The Co_S defect (site 3 of 8) in AsS₂ (space group P2₁) (substitution level 1/16) was studied in DFT (r2SCAN), where its total spin moment per cell equals 1 Bohr magnetons and its largest on-site spin moment equals 1.306 Bohr magnetons.

The Cd_Tl defect (site 1 of 2) in RbLaTl₂I₆ (space group R3) (substitution level 1/6) was studied in DFT (r2SCAN), where its total spin moment per cell equals 1 Bohr magnetons and its largest on-site spin moment equals 0.458 Bohr magnetons.

Within HLE17, the Ru_Ba[0] defect (9-fold site) in 6H-perovskite Ba₃LaRu₂O₉ (supercell of 30 atoms) is found to have a total spin moment per cell of 7.968 Bohr magnetons and a largest on-site spin moment of 1.877 Bohr magnetons.

Within v2-sregTM, a neutral Te interstitial in SrRuTeO6 (space group P312) (27-atom cell) is found to have a total spin moment per cell of 3.998 Bohr magnetons and a largest on-site spin moment of 1.409 Bohr magnetons.

Within DFT (LDA), a neutral Se-on-Mo antisite in WMoSe4 (space group R3m) (24-atom cell) (remark: doubtful: the moment doesn't fit the electron count, so bands are partly filled on this k-mesh) is found to have a total spin moment per cell of 0.596 Bohr magnetons and a largest on-site spin moment of 0.175 Bohr magnetons.

Within DFT (r2SCAN), the F_O defect (site 2 of 3) in Ta₂O₅ (space group Cmmm) (5% F-doped) (remark: doubtful) is found to have a total spin moment per cell of 0.292 Bohr magnetons and a largest on-site spin moment of 0.100 Bohr magnetons.

Within DFT (PBEsol), the As_Se defect in Li₃TaSSe₃ (space group R3m) (substitution level 1/12) is found to have a total spin moment per cell of 1 Bohr magnetons and a largest on-site spin moment of 0.333 Bohr magnetons.

The Li_C defect in rhombohedral graphite (C) (space group R3̄m) (substitution level 1/50) was studied in rVV10 (remark: doubtful: the moment doesn't fit the electron count, so bands are partly filled on this k-mesh), where its total spin moment per cell equals 2.55 Bohr magnetons and its largest on-site spin moment equals 0.298 Bohr magnetons.

The Cu_Fe defect (next to 8 Fe) in Fe₉PtNi₂ (space group P4/mmm) (substitution level 1/18) was studied in DFT (PBEsol) (remark: doubtful: the cells may differ in a second way, such as a distortion that only some of them made, so their differences needn't come from the stated change), where its total spin moment per cell equals 40.87 Bohr magnetons.

The Hᵢ[0] defect in BPSe₄ (space group I4̄) (supercell of 30 atoms) was studied in DFT (LDA), where its total spin moment per cell equals 0.990 Bohr magnetons and its largest on-site spin moment equals 0.244 Bohr magnetons.

Within DFT (PBEsol), the Mo_Ta defect in Tl₃TaS₄ (space group I4̄3m) (substitution level 1/4) is found to have a total spin moment per cell of 0.997 Bohr magnetons and a largest on-site spin moment of 0.590 Bohr magnetons.

Within DFT (PBEsol), the V_Cd[0] defect (site 4 of 4) in Cd₄Zn₄SSe₇ (space group P3m1) (supercell of 48 atoms) (remark: doubtful) is found to have a total spin moment per cell of 0.216 Bohr magnetons and a largest on-site spin moment of 0.037 Bohr magnetons.